polar Pca2₁ phase of HfO2 with 6.25 cat.% Y and compensating vacancies on 1.56% of O sites, (001) film, +2% biaxial strain, Hf30Y2O63 SQS cell, homogeneous polarization switching with polar and spacer layers interchanged | r2SCAN+rVV10 (remark: this method missed its lab check; the path passes a structure below both polar states; probably an upper bound; real films switch at far lower fields) | intrinsic coercive field from the maximum slope of the switching path, forward 21.4 MV/cm | intrinsic coercive field from max. dE/dP along the path, backward switching 30.6 MV/cm
Ce-doped polar orthorhombic Hf0.5Zr0.5O2 (Pca2₁) with Ce on 12.5% of cation sites, (001) film, +2% biaxial strain, Hf14Zr14Ce4O64 SQS cell, homogeneous polarization switching with polar and spacer layers interchanged | r2SCAN (remark: the same calculation in r2SCAN+rVV10 missed its lab check; real films switch at far lower fields) | intrinsic coercive field from the maximum slope of the switching path, forward 13.4 MV/cm | intrinsic coercive field from max. dE/dP along the path, backward switching 17.3 MV/cm